Calculated properties

Sc5Os2In4 (Pbam) by r²SCAN+rVV10 => G 50 GPa, Young's modulus of elasticity 128 GPa
Mg4FeRh5 (P4/mmm), (111)-oriented surface by r2SCAN => γ_surf 1.94 J/m^2
Cs5RbIn2Bi2As2 (Cm), (010)-oriented surface by r²SCAN+rVV10 => γ_surf 0.47 J/m^2
LiY2Au6 (I4/mmm) by r2SCAN => net magnetic moment μ 0.00 μB per atom
CuTeSeI (P21/c), temperature: 600, bands: hse06, carriers: holes, doping: 19 by r²SCAN's bands fitted to HSE06's (with spin-orbit coupling) => HSE06 band gap of the underlying bands, including spin–orbit coupling 1.31 eV
TlCuCd2Sb2Se2S4 (Pmn21) by r2SCAN => mass per unit volume 4.66 g/cc, decomposition energy (negative if stable) 125 meV/atom, cohesive energy of the solid 2.89 eV atom⁻¹
K2ZnMo2O8 (P-4), gap: G0W0 by the Bethe-Salpeter equation (on r²SCAN's bands) => BSE binding energy of the lowest singlet exciton 2.463 eV, energy offset ΔE of the lowest optically bright exciton from the lowest singlet state 504 meV, splitting between the lowest singlet and the first non-dark singlet 0.000 meV, first bright exciton's total oscillator strength 0.25 per nm³, lowest bright exciton oscillator strength for optimally polarised light 0.7 per nm³, singlet–triplet exchange splitting of the lowest exciton 451.4 meV
NiTa2O6 (Pbcn) by r²SCAN+U => calculated bandgap energy 3.63 eV
SrCa2Co3N3 (P42/mmc) by HSE06 => calculated bandgap energy 0.68 eV
CsRbHfWO3(BO3)2 (Pna21) by r2SCAN => compression modulus 144 GPa
CuPd4O5 (Cccm) by r²SCAN+U => mean atomic volume 12.1 Å3/atom
Mn3TaO8 (Cmmm), gap: HSE06, wavelength: 193, thickness: 500 by r²SCAN with independent particles and HSE06's gap, where absorption reaches 1 per μm (remark: by direct transitions alone, 0.05 eV above the indirect gap) => E(α = 1 μm⁻¹) 1.87 eV